Calculated properties

According to DFT (PBE), the (110) facet of orthorhombic ordered Hf0.5Ti0.5GeSi in F222, #22 (8.6 Å film) has a density of states within about 0.2 eV of the Fermi energy of 0.620 states/eV per atom.
At the DFT (PBE) level, the (10-10) surface of ZrN in P63/mmc (5.5 Å film) shows a density of states within about 0.2 eV of the Fermi energy of 0.411 states/eV per atom.
At the revPBE level, tetragonal AgFeAs in P4/nmm, #129 (remark: doubtful) shows a density of states within about 0.2 eV of the Fermi energy of 0.453 states/eV per atom.
At the DFT (PBEsol) level, the (100) surface of AgCu2Sn in Pmn21 (4.4 Å film) shows a density of states within about 0.2 eV of the Fermi energy of 0.394 states/eV per atom.
According to DFT (PBE), the (110) surface of Ti in Fm-3m (14.3 Å film) has a density of states within about 0.2 eV of the Fermi energy of 1.573 states/eV per atom.
At the PBE+D3(BJ) level, the (10-10) facet of stage-1 LiC6 (3.7 Å film) shows a density of states within about 0.2 eV of the Fermi energy of 0.191 states/eV per atom.
According to revPBE, the (010) facet of monoclinic TcO2 (7.1 Å film) has a density of states within about 0.2 eV of the Fermi energy of 0.623 states/eV per atom.
According to DFT (PBEsol), monoclinic NiCu6 in C2/m, #12 has a density of states within about 0.2 eV of the Fermi energy of 0.419 states/eV per atom.
According to DFT (PBEsol), the (001) facet of orthorhombic CoWP in Pnma, #62 (10.0 Å film) has a density of states within about 0.2 eV of the Fermi energy of 0.652 states/eV per atom.
At the r²SCAN+rVV10 level, Pd6GeSi2 in P-62m shows a density of states within about 0.2 eV of the Fermi energy of 0.225 states/eV per atom.
At the DFT (PBE) level, Au shows a density of states within about 0.2 eV of the Fermi energy of 0.282 states/eV per atom and a ⟨v_F⟩ of 13.47 10⁵ m/s.
At the DFT (r2SCAN) level, HfZrN in Pmn21 shows a density of states within about 0.2 eV of the Fermi energy of 0.400 states/eV per atom.
According to DFT (PBE), the (11-20) facet of trigonal NiCuAl3 in P3m1, #156 (4.1 Å film) has a density of states within about 0.2 eV of the Fermi energy of 0.480 states/eV per atom.
According to PBE+D3(BJ), the (001) facet of tetragonal AuO2 in I41/amd, #141 (11.8 Å film) has a density of states within about 0.2 eV of the Fermi energy of 0.806 states/eV per atom.
At the DFT (PBEsol) level, the (10-10) facet of rhombohedral CdCoO2 in R-3m, #166 (4.4 Å film) shows a density of states within about 0.2 eV of the Fermi energy of 0.614 states/eV per atom, a spin polarization near E_F of -49.55 % and a largest single-site spin moment (m_max) of 2.030 μB.
According to revPBE, the (001) facet of Cu (14.3 Å film) has a density of states within about 0.2 eV of the Fermi energy of 0.282 states/eV per atom.